{"compound": "Re₃Se₄Te₂", "space_group": "P3̄m1", "method": "r2SCAN+rVV10", "frequency of the lowest Γ-point optical mode (negative values denote imaginary frequencies) [1/cm]": 10.33}
{"compound": "CuSrBaGe", "space_group": "R3m", "method": "PET-MAD-S 1.6 (machine-learned potential)", "volume [Å³ per atom]": 36}
{"compound": "orthorhombic PbCsBr₃", "system": "uniaxial strain ε = -1.2% along [100]", "method": "r²SCAN", "energy relative to the unstrained structure [meV/atom]": 0.228, "uniaxial stress (tension positive) [GPa]": -0.160}
{"compound": "Zn₂Sr₃Ba", "space_group": "P4mm", "method": "SevenNet-0 (machine-learned potential)", "bulk modulus B [GPa]": 16}
{"compound": "InAlAsSb", "space_group": "Pmm2", "system": "-2.4% biaxial strain in the (100) plane", "method": "GLLB-SC", "theoretical minimum direct energy gap [eV]": 1.027}
{"compound": "ZrNbSb", "space_group": "I4/mmm", "system": "-2% biaxial strain in the (100) plane", "method": "GGA-PBEsol", "DOS within ~0.2 eV of EF [states/eV per atom]": 0.540, "energy relative to the unstrained structure [meV/atom]": 7.408, "average of the two in-plane principal stresses (tension taken as positive) [GPa]": -2.868}
{"compound": "SnMgN₂", "space_group": "I4₁/amd", "method": "r²SCAN", "remark": "doubtful", "harmonic mean of the directional hole effective masses [mₑ]": 0.879}
{"compound": "Sc₂GeTe", "space_group": "R3m", "method": "HSEsol", "remark": "doubtful: it includes the strain energy of another functional's geometry", "total energy with respect to the P63/mmc structure [meV/atom]": 100.5}
{"compound": "Bi₂SnGa₄Se", "space_group": "I4̄2m", "system": "lattice fixed to that of Ga₄SnSb₂Se", "method": "SevenNet-l3i5+D3(BJ) (machine-learned potential)", "remark": "without LO-TO splitting", "maximum zone-center phonon frequency (no LO-TO splitting) [1/cm]": 230}
{"compound": "SrZn2O3", "space_group": "Immm", "system": "-1.5% biaxial strain in the (001) plane", "method": "MS1", "theoretical band gap [eV]": 1.5}
{"compound": "Ba₄SbICl₄", "space_group": "Cm", "system": "uniaxial strain ε = +0.5% along [010]", "method": "GGA-PBEsol", "energy relative to the unstrained structure [meV/atom]": 0.077, "uniaxial stress (tension positive) [GPa]": 0.133}
{"compound": "SnGa₂Ag₄Sr₂Si", "space_group": "C2", "method": "GGA-PBEsol", "remark": "doubtful: it relaxed to a cell whose proportions differ from the given one's by over 8%", "DOS within ~0.4 eV of EF [states/eV per atom]": 0.407, "highest Gamma-point phonon wavenumber of the calculated cell [1/cm]": 254.5, "enthalpy of mixing ΔH_mix from the Imm2 end members SrAg₂GaSn and SrAg₂GaSi [meV/atom]": -3.837}